a-InGaZnO (In:Ga:Zn = 1:2:1), random O atom, defect-free by r2SCAN with half a core hole (remark: such values missed their lab check; a learned potential made the glass) → site-averaged O K-edge XANES centroid (64 sites, range 528–548 eV, broadening 1 eV, aligned to the experimental ZnO peak) 538.96 eV, O K-edge XANES centroid energy (min. of 64 sites, range 528–548 eV, broadening 1 eV, calibrated to the expt. ZnO peak) 538.33 eV, highest of 64 site-resolved oxygen K-edge absorption centroids (taken from 528 to 548 eV, spectra broadened by 1 eV and calibrated to the experimental ZnO peak) 539.62 eV, 1σ spread of the O K-edge absorption centroid over 64 sites 0.31 eV, O K-edge XAS centroid (528–548 eV, 1 eV broadening, calibrated to the measured ZnO peak), averaged over the 6 sites bonded to 2 Ga and 1 Zn 539.24 eV, centroid of the O K-edge X-ray absorption spectrum between 528 and 548 eV, broadened by 1 eV, aligned to the experimental peak of ZnO and averaged over the 3 sites where O is coordinated by 3 Ga 539.58 eV